DFT results

crystal & symmetry & case & observed & method & result \\
\hline
Al2HgSe4 & #82 & using the HgAl2S4 cell parameters & unstrained Al2HgSe4 (defect chalcopyrite, I-4): bulk modulus 66 GPa & PBEsol & bulk elastic modulus 71 GPa \\
rhombohedral KNbO3 & R3m & -2.25% biaxial strain in the (0001) plane & - & LAK & average electron effective mass 0.94 m_0 \\